Simulation summary

crystal & case & theory & remark & result \\
\hline
an O vacancy with added 2 H near the interface of HfO2 on Ge(001) & 0.4 Å into the amorphous HfO2 from interface 1, the upper (001) face of Ge against HfO2 & HISS & one site in one model; the passivant doesn't stay bonded at the defect; includes a wider rearrangement of the stack; the same calculation in HSE06 missed its lab check & transition level above valence band of Ge (+2/0) 0.82 eV \\
normal Ge–Ge bond with one extra F near the interface of Ge(001) with nitrided GeO$_{2}$ & 1.1 Å into the Ge from interface 2 & HSE06 hybrid DFT & one site in one model; one charge is only metastable; the passivant doesn't stay bonded at the defect; this method missed its lab check & transition level above valence band of Ge (0/-1) -0.04 eV \\